Computed values

| Formula | Space group | Case | Method | Remark | Highest zone-center phonon frequency [cm⁻¹] |
|---|---|---|---|---|---|
| tetragonal Y-Cu-Pb compound YCuPb<sub>5</sub> | P4/mmm, No. 123 | - | DFT-PBEsol | without LO-TO splitting | 122 |
| tetragonal GeSbTa | P4/nmm, No. 129 | - | DFT-PBEsol | without LO-TO splitting | 237 |
| ZrSn2S4Se2 | Cm | +1.5% biaxial strain in the (010) plane | HSE06+D3(BJ) | without LO-TO splitting | 337 |
| orthorhombic ordered Mg<sub>0.5</sub>Cd<sub>0.5</sub>Se<sub>0.25</sub>Te<sub>0.75</sub> | Fmm2, No. 42 | - | PET-OMAD-S (machine-learned potential) | without LO-TO splitting | 268 |
| hexagonal aluminum sulfide (AlS) | P6<sub>3</sub>/mmc, No. 194 | 1.5 GPa | rVV10 | without LO-TO splitting | 490 |
| orthorhombic vanadium niobium antimonide (V<sub>2</sub>NbSb) | Ama2, No. 40 | - | SevenNet-0 (machine-learned potential) | without LO-TO splitting | 213 |
| tetragonal zirconium iridium bismuth antimonide (Zr<sub>2</sub>Ir<sub>2</sub>BiSb) | P-4m2, No. 115 | - | DFT (LDA) | without LO-TO splitting | 230 |
| trigonal S<sub>4</sub>Se<sub>6</sub>Sn<sub>4</sub>Ti | P3m1, No. 156 | - | r2SCAN+D3(BJ) | without LO-TO splitting | 338 |
| orthorhombic ordered Ga<sub>0.5</sub>Al<sub>0.5</sub>BN<sub>2</sub> | Amm2, No. 38 | (001) in-plane biaxial strain of -1.5% | DFT-r2SCAN | without LO-TO splitting | 972 |
| trigonal ordered GaP<sub>0.5</sub>As<sub>0.25</sub>Sb<sub>0.25</sub> | P3m1, No. 156 | - | DFT-r2SCAN | without LO-TO splitting | 363 |
| tetragonal ordered Ba<sub>0.5</sub>Sr<sub>0.5</sub>La<sub>2</sub>MgO<sub>5</sub> | I422, No. 97 | - | DFT-PBEsol | without LO-TO splitting | 633 |
| rhombohedral CuGeSbTe | R3m, No. 160 | - | SevenNet-0 (machine-learned potential) | without LO-TO splitting | 186 |
| rhombohedral MnO<sub>3</sub>Si | R-3, No. 148 | +1.6% biaxial (0001) strain at constant perpendicular cell length | DFT-PBEsol | without LO-TO splitting | 737 |
| NiAuAgIn | I-4m2 | - | DFT-HSE06 | doubtful: differences from other cells or methods may come from unequal k-meshes, smearings or other settings; without LO-TO splitting | 168 |
| tetragonal molybdenum iridium silicide (Mo<sub>2</sub>IrSi<sub>3</sub>) | P4/mmm, No. 123 | (110) in-plane biaxial strain of +3% | DFT-HSE06 | without LO-TO splitting | 367 |
| triclinic AgCuO<sub>10</sub>Se<sub>4</sub> | P-1, No. 2 | - | rVV10 | without LO-TO splitting | 758 |